- β-gallium oxide [C2/m], Ca–vacancy defect pair (Ca_Ga–v_Ga), on the Ga site with 4 O neighbours at a mean 1.84 Å and the Ga site with 4 O neighbours at a mean 1.84 Å, net spin 3 μB at charge +3 and 4 μB at charge +2: HSE06 (remark: it has rearranged away from the named sites; the same atoms are lower as another defect; the spin is unsure; one charge is never the lowest (negative U); one vibration describes it poorly; the host also self-traps holes; from an extrapolated curve; such barriers missed their lab check, and real ones can be far lower) Marcus capture barrier (hole capture at charge +2) 0.68 eV
- Cl-covered Ge(001)-2×1, reaction GeH2(g) + Cl* → GeH2Cl* (insertion in a surface bond) at a surface Sn atom next to Ge, 2.56 nm² cell: rev-vdW-DF2//r2SCAN+rVV10 (remark: not checked against measurements) adsorption energy before reaction (negative if bound) -1.33 eV, reaction energy (from the separated reactants to the product) -2.09 eV
- β-Si₃N₄(0001) slab terminated by 6.0 NH₂ and 6.0 NH per square nanometer of surface, C atom (in a molecule with no bond to the surface; bonded to O and 2 C; one of 2 alike) of intact adsorbed 2,2,6,6-tetramethyl-3,5-heptanedione (enol), coverage 0.67 per nm²: r2SCAN on r2SCAN+rVV10 geometries (remark: less sure, as electrons probably drifted into a level that the hole pulls down) Bader charge of C (with the core hole, counting its charge) -0.26 e, adsorbate's gain of Bader electrons with the core hole (which overstates the charge transfer) 0.09
- amorphous In₂O₃ containing an O_i defect, at a site where it rests at charge 0 as a peroxide ion, with O bonded to In at 2.16 Å, In at 2.22 Å, and O bonded to In at 2.11 Å, In at 2.33 Å, In at 2.53 Å, Fermi level at the conduction band minimum, against ½O2: HISS (remark: a learned potential made the glass; not checked against measurements, and a related check on crystals missed; a single hole may be bound too weakly; one site in one model) formation energy (charge -1) -0.10 eV
- α-cristobalite SiO₂(101) with 4.9 ≡Si–OH per nm² and 1.2 added HF per nm², recoil ejection of H2O from the surface, kick along the outward normal to the group H2O as a whole, which has no covalent bonds to the surface and whose H lies 0.12 Å below the highest atom, 1.63 nm² cell at 0 K, one trajectory after a recoil of 0.8522 eV: r2SCAN molecular dynamics (remark: may be off, as the trajectory didn't conserve energy well) kinetic energy of the H2O along the normal (at 17.8 fs) 0.73 eV, kinetic energy of the H2O along the normal (at 37.3 fs) 0.53 eV, kinetic energy of the H2O along the normal (at 59.8 fs) 0.36 eV, kinetic energy of the H2O along the normal (at 88.3 fs) 0.24 eV
- a-In–Ga–Zn–O with cation ratio In:Ga:Zn = 5:1:6, In atom (bonded to 5 O; 2.24 Å from the defect) at an O vacancy (charge +2; the missing O was bonded to 1 In and 2 Zn; nearest metals In at 2.2 Å, Zn at 2.7 Å, Zn at 2.8 Å, Zn at 2.8 Å and Zn at 3.0 Å): r²SCAN (remark: not checked against measurements; a learned potential made the glass; includes a lasting rearrangement of the glass; without the cell's charged background, about 0.2 eV higher per unit of positive charge; with the core hole its sign may differ) initial-state In 1s binding-energy shift (relative to its element's mean in the defect-free film) 0.01 eV, initial-state In 1s binding-energy shift (relative to the same atom without the defect) 0.12 eV
- bilayer of GaSe-type Ga2SSe (Se-Ga-Ga-S from the bottom) on GaSe midway between AbbA BaaB and AbbA CbbC stacking, sites lettered from the bottom, anions in capitals, strained to a common lattice: LDA (remark: not checked against measurements) energy relative to AbbA BaaB stacking 14.68 meV per unit cell, interlayer spacing between the facing atomic planes 3.262 Å, electrostatic potential step (vacuum above minus below) -223.0 mV
- amorphous phase of CaMgSi₂O₆, reaction Ca-O + H2 → Ca-H + H-O of one molecule with one Ca-O bond, at one 2.45 Å bond picked for a low product, with the attacked Ca bonded to 5 O, and the leaving O to 1 Si, 1 Mg and 1 Ca at angles of 98° and 137° to the bond: PBE0-D3(BJ) on r2SCAN+rVV10 geometries (remark: not checked against measurements; a learned potential made the glass; other bonds change too; the search is unsure in glasses with a metal) energy of the molecule beside the bond before it reacts (relative to the free gas and the empty glass) 0.17 eV
- amorphous In-Ga-O with In:Ga = 1:5, Ga atom (bonded to 4 O at 1.81 to 1.91 Å), defect-free, quenched sample 8: LAK on r2SCAN geometries (remark: such values missed their lab check; a learned potential made the glass) quadrupole coupling C_Q of ⁷¹Ga -15.2 MHz
- gas-phase ion-pair formation e⁻ + Zr(NMe2)3(SMe) → Zr(NMe2)3⁺ + SMe⁻ + e⁻: ωB97M-V//ωB97X-D3(BJ) (remark: not checked against measurements) thermochemical threshold energy at 0 K 7.22 eV
- sulfur at the [11̄0] tilt Σ3 (112) symmetric coincidence-site-lattice grain boundary in BCC W, one solute atom per 0.74 nm²: r²SCAN (remark: not checked against measurements) free-surface segregation energy from a substitutional site in bulk W (negative if bound) (solute at its most stable site on either fracture surface) -5.64 eV
- zinc-blende GaP [F-43m], Mg on Ga's site next to Mg on Ga's site, charge -1, spin 1/2, about C2v symmetry, nucleus: Mg with 4 P at 2.45 to 2.49 Å, part of the defect, 2.49 Å from the atom with the most spin, mean of 2 alike: DD-PBE0 on HSE06 geometries (remark: probably depends on the cell's size; the isotropic part lacks core polarization) isotropic ²⁵Mg hyperfine coupling a 2.20 MHz, axial ²⁵Mg hyperfine coupling b (A∥ = a + 2b) -0.85 MHz
- Al(N(CH₃)₂)2* + Ti(CH₃)Cl₃* → Al(N(CH₃)₂)2Cl* + Ti(CH₃)Cl₂* on the Al-terminated Al₃Ti(110) surface: harmonic transition-state theory on rev-vdW-DF2 (remark: this method missed its lab check on barriers) log10 of the forward rate constant in s⁻¹ (200 °C, per site at unit coverages) 6.2, log10 of the forward rate constant in s⁻¹ (300 °C, per site at unit coverages) 7.4, log10 of the forward rate constant in s⁻¹ (400 °C, per site at unit coverages) 8.1, log10 of the backward rate constant in s⁻¹ (300 °C, per site at unit coverages) 8.2
- amorphous Ga-Zn-O with Ga:Zn = 5:1, Ga atom (neighbours O at 1.82, 1.86, 1.90 and 1.94 Å; nearest metal Ga at 2.94 Å; 2.2 Å from the defect) at an O vacancy (charge +2; the missing O was bonded to 3 Ga; nearest metals Ga at 2.2 Å, Ga at 2.3 Å, Ga at 2.4 Å, Ga at 2.9 Å and Ga at 3.3 Å): LAK ΔSCF on r2SCAN geometries (remark: not checked against measurements; a learned potential made the glass; without the cell's charged background, about 0.2 eV higher per unit of positive charge) core-level Ga 2p binding-energy shift (relative to its element's mean in the defect-free film) 0.50 eV
- freestanding (001)-oriented antipolar Pbca ZrO₂ thin film with a thickness of 6 cation layers, indexed on a 10.1 × 5.3 × 5.1 Å cell, bare, doped with 1 La for Zr and 1 interstitial H per 53 Å² cell, dopants in the outermost cation layer: r2SCAN+rVV10 (remark: not checked against measurements; includes a lasting rearrangement of the host) mean change on doping in the bond vectors of cation layer 1 (counted from the face near the dopants) 0.52 Å, mean change on doping in the bond vectors of cation layer 2 (counted from the face near the dopants) 0.21 Å, mean change on doping in the bond vectors of cation layer 3 (counted from the face near the dopants) 0.04 Å, mean change on doping in the bond vectors of cation layer 4 (counted from the face near the dopants) 0.02 Å, mean change on doping in the bond vectors of cation layer 5 (counted from the face near the dopants) 0.01 Å, mean change on doping in the bond vectors of cation layer 6 (counted from the face near the dopants) 0.00 Å
- FE PbTiO₃ (tetragonal, P4mm, (001) orientation) contacted on both sides by VN(001) electrodes shorted together, 16 cation planes thick, ending in TiO2 below and PbO above, rock-salt VN strained to fit the film, abrupt single-domain model: PBEsol on r2SCAN+rVV10 geometries (remark: not checked against measurements; the electrode is strained by up to 5.3%) energy difference between the polarities (polarized up minus down) 0.18 J/m²
- amorphous Si2N2O with 1.7 NH2, 3.4 OH and 3.4 NH per nm², etch step (*N)(*O)2Si(OH) + H2O(g) → (*O)2Si(OH)2 + *NH (H2O breaking the Si-N back bond), at the Si that starts bonded to O at 1.62, O at 1.63, O at 1.63 and N at 1.71 Å, whose 1.71 Å bond breaks, 1.18 nm² cell: r2SCAN+rVV10 (remark: its edge-sharing tetrahedra may be unusually reactive; one patch of a glass that a learned potential made; one site of one small amorphous model; the surface is metastable, as it has a lower form) length of the new Si-O bond in the product 1.65 Å, length of the new N-H bond in the product 1.01 Å
- cluster of 3 Al atoms on the clean rutile TiO₂(110) surface, lowest form found, unreacted with the surface: PBEsol (remark: the same calculation in r2SCAN+rVV10 missed its lab check; an atom lies within the surface; the lowest form lies wholly beneath the top layer; depends on the slab's thickness) energy per atom relative to the bulk metal -0.95 eV, binding energy per atom against free atoms (positive if bound) 4.76 eV
- amorphous Ga-Zn-O with Ga:Zn = 2:1, Ga atom (bonded to 5 O; 3.12 Å from the defect) at an O vacancy holding two H (charge 0; as two H on metals; the missing O was bonded to 2 Ga and 1 Zn; nearest metals Ga at 1.7 Å, Ga at 1.9 Å, Zn at 2.0 Å, Zn at 3.0 Å and Ga at 3.1 Å): r²SCAN (remark: not checked against measurements; a learned potential made the glass; with the core hole its sign may differ) initial-state Ga 1s binding-energy shift (relative to its element's mean in the defect-free film) 0.13 eV, initial-state Ga 1s binding-energy shift (relative to the same atom without the defect) 0.03 eV
- reaction Rh(EtCp)(cod)* → Rh(cod)* + (EtCp)* on Rh(111) precovered with 5.7 NH per nm², 1.57 nm² cell, cod: 1,5-cyclooctadiene: rev-vdW-DF2 (remark: this method missed its lab check on clean surfaces' barriers; any barrier to entering the layer is left out; the saddle is mainly another motion than the bond's breaking) energy of the transition state relative to the gas-phase reactant 0.24 eV
- amorphous In-Zn oxide (In:Zn = 1:2), O atom (bonded to 4 Zn; 3.13 Å from the defect) at an O vacancy (charge 0; the missing O was bonded to 1 In and 3 Zn; nearest metals Zn at 1.6 Å, In at 1.6 Å, Zn at 2.2 Å, Zn at 2.8 Å and In at 3.3 Å): LAK on r2SCAN geometries (remark: such values missed their lab check; a learned potential made the glass; it may ionize in a larger cell) quadrupole coupling C_Q of ¹⁷O -2.41 MHz
- amorphous In-Ga-Zn oxide (In:Ga:Zn = 2:1:3), O atom (bonded to 3 In and 1 Ga; 2.75 Å from the defect) at interstitial H (charge -1; as a hydroxyl; nearest metals Ga at 2.3 Å, In at 2.7 Å, Zn at 2.7 Å, In at 2.9 Å and In at 3.0 Å): HSE06 on r2SCAN geometries (remark: such values missed their lab check; a learned potential made the glass; the structure isn't a minimum in HSE06; it may ionize in a larger cell; metals trap two of the electrons, and in HSE06 such forms are almost never as stable as charge +1) quadrupole coupling C_Q of ¹⁷O 1.74 MHz
- amorphous In-Zn-O with In:Zn = 1:3, Zn atom (neighbours O at 1.94, 2.02 and 2.06 Å; H at 1.74 Å; nearest metal Zn at 2.75 Å; 1.74 Å from the defect) at an O vacancy holding one H (charge -1; as H on metal; the missing O was bonded to 1 In and 3 Zn; nearest metals Zn at 1.9 Å, Zn at 2.1 Å, Zn at 2.1 Å, In at 2.2 Å and Zn at 3.1 Å): HSE06 ΔSCF on r2SCAN geometries (remark: not checked against measurements; a learned potential made the glass; it may ionize in a larger cell; metals trap two of the electrons, and in HSE06 such forms are almost never as stable as charge +1; without the cell's charged background, about 0.2 eV higher per unit of positive charge) core-level Zn 2p binding-energy shift (relative to its element's mean in the defect-free film) 0.10 eV
- polar orthorhombic (Pca21) ZrO2 with Ce on 6.25% of the cation sites, clamped to the polar phase's (001) plane at +2% biaxial strain, in its own lowest orientation, one quasi-random Zr30Ce2O64 cell: HSE06 on r2SCAN+rVV10 geometries (remark: not checked against measurements) highest filled level relative to the polar Pca21 film's (aligned at the anions) -0.01 eV, lowest empty level relative to the polar Pca21 film's (aligned at the anions) 0.05 eV
- molybdenum [Im3̄m], ordered In-for-Mo substitution (1 per 16 Mo sites), neutral Mo15In cell of symmetry Pm-3m, in tension along [100], other stresses relaxed: r²SCAN transverse strain (perpendicular to the load and to [010], at 1% tensile strain) -0.3 %, transverse strain (perpendicular to the load and to [010], at 2.5% tensile strain) -0.7 %, transverse strain (perpendicular to the load and to [010], at 5% tensile strain) -1.4 %, transverse strain (perpendicular to the load and to [010], at 7.5% tensile strain) -2.1 %, transverse strain (perpendicular to the load and to [010], at 10% tensile strain) -2.8 %, transverse strain (perpendicular to the load and to [010], at 11.2% tensile strain) -3.3 %
- amorphous In-Ga-Zn oxide (In:Ga:Zn = 3:2:1), O atom (bonded to 2 In and 2 Ga; 3.97 Å from the defect) at interstitial H (charge -1; as a hydroxyl; nearest metals In at 2.5 Å, In at 2.6 Å, Ga at 2.6 Å, In at 2.6 Å and In at 2.8 Å): HSE06 on r2SCAN geometries (remark: such values missed their lab check; a learned potential made the glass; it may ionize in a larger cell; metals trap two of the electrons, and in HSE06 such forms are almost never as stable as charge +1) quadrupole coupling C_Q of ¹⁷O 2.35 MHz
- transition state 1 of HF₂⁻ cleaving the Si-C bond between Si(OH)₃ and CH₃ in an organosilicate low-k dielectric cluster model, in water, 4 further explicit waters, etchant at 1 mol/L, associative path; at this point: Si-F forms: ωB97M-V/SMD//B3LYP-D4 Si-C Wiberg bond order (bond to the leaving group) 0.78, intrinsic atomic orbital charge on the central Si 1.81 e, intrinsic atomic orbital charge on the leaving C -0.93 e, Si-F Wiberg bond order (forming bond) 0.18
- splitting of surface-bound Si₂H₆ into adsorbed SiH₃SiH₂ and one hydrogen adatom on the silicon-terminated (112) face of tetragonal MoSi₂ precovered with 6.5 bromine atoms per square nanometer, 1.24 nm² cell: rev-vdW-DF2 (remark: this method missed its lab check on clean surfaces' barriers; the surface itself rearranges; the layer rearranges into a higher form than its reference, and a lower one may exist; the layer has a lower arrangement that the search missed) reverse activation barrier from the separately adsorbed products 0.96 eV
- gallium nitride, Ca–Mn defect pair (Ca_Ga–Mn_Ga), net spin 4 μB at charge -1 and 5 μB at charge -2: r²SCAN (remark: the pair isn't bound at some charges; such energies were too low in their lab check) vertical photoionization energy (electron release from charge -2) 0.78 eV, vertical emission energy if radiative (hole capture at charge -2) 1.59 eV
- palladium silicide [P6̄2m], molybdenum impurity atoms dissolved, rich limits set by the pure elements or spontaneous vacancies, ignoring other compounds: PBEsol on r2SCAN geometries (remark: not checked against measurements; a lower, disordered structure isn't counted; this route is in doubt) equilibrium activation energy of diffusion as an interstitial, from its most stable site (Pd-rich) 3.03 eV, equilibrium activation energy of diffusion as an interstitial, from its most stable site (Si-rich) 3.79 eV
- C-doped AlSb (F-43m, 6.25% of Sb sites substituted, 1.1×10²¹ cm⁻³), periodic array of neutral dopants, at the undoped r2SCAN+rVV10 lattice, no spin-orbit coupling: LAK on r2SCAN geometries (remark: not checked against measurements) Fermi level below the valence band edge (undoped host with as many holes in rigid bands) 0.281 eV, density of states at the Fermi level (undoped host with as many holes in rigid bands) 6.1e+21 per eV per cm³
- the aqueous equilibrium [AsO2(H3SiO4)(OH)]⁻ + H4SiO4 ⇌ [AsO2(H3SiO4)2]⁻ + H2O, ligand, in any protonation state: silicate: ωB97M-V/SMD//B3LYP-D4 with no outer waters (remark: not checked against measurements, and ωB97M-V/SMD's mean absolute error on binding constants is 9.3 log units) log10 of the equilibrium constant at 25 °C -1.0, standard Gibbs energy of reaction at 25 °C 5.6 kJ/mol